Calculated properties

formula, symmetry, case, observed, method, result
B3 ZnO, -, temperature: 300, "ZnO (P63mc): thermal conductivity 54 W/(m K) (single crystal, along c, 300 K)", HSE06, phonon thermal conductivity along c at 300 K from Boltzmann transport calculations with the HSE06 hybrid functional 59.64 W m-1 K-1
LiBeSb, F-43m, -, -, r²SCAN+rVV10, ΔEf -0.3 eV per atom